{"compound": "CdZnSSe", "space_group": "P3m1", "method": "PBEsol", "E_f [eV per atom]": -0.62}
{"compound": "Al₄PAs₃", "space_group": "#38", "system": "Sn-for-Al substitution (next to 2 As and 2 P), 1 in 32", "method": "PBE", "remark": "doubtful: it includes the strain energy of another functional's geometry", "substitution energy [eV]": 1.86}
{"compound": "(112̄0) AlIn₂As₂Sb surface", "space_group": "#156", "system": "8.7 Å film", "method": "MS2", "remark": "doubtful: it includes the strain energy of another functional's geometry", "surface energy σ [J m⁻²]": 0.57}
{"compound": "Zn₄BeSeTe₄", "space_group": "#8", "system": "Sb-for-Zn substitution (site 4 of 4), 1 in 12", "method": "LDA", "remark": "doubtful: the moment doesn't fit the electron count, so bands are partly filled on this k-mesh", "total spin moment per cell [μB]": 0.501, "maximum atom-resolved spin moment [μB]": 0.097}